First-principles data

low-cristobalite SiO2 (101) facet terminated by single silanols at 4.9/nm², V atom (in C9H22O4V; bonded to 4 O, and to O of the surface) of the adsorbed product of the step O-H* + VO(OiPr)3 → O-V(OH)(OiPr)3*, at a coverage of 0.61/nm² by r²SCAN ΔSCF on r²SCAN+rVV10 geometries (remark: its lab check passed, but had no case like this; its calibration, in a metal, may not carry over; the product may have lower forms; less sure for a transition metal in a compound) -> EB(V 2p3/2) (adsorbate-free surface E_vac = 0, calibrated to one experimental line) 523.23 eV